First-principles data

1. initially bare anatase TiO2(101), after adsorbing 3.4 HCl per nm², 1.16 nm² cell: r2SCAN+rVV10 ⟨q_Bader⟩ before modification, surface Ti sites taking up 1 added Cl 2.30 e, mean Bader charge of surface Ti bonded to 1 added Cl, after modification 2.34 e, mean d(Ti–O) of intact back bonds, pre-modification, surface Ti receiving 1 added Cl 1.912 Å, avg. Ti-O back bond length, modified surface, intact bonds, surface Ti with 1 added Cl 1.967 Å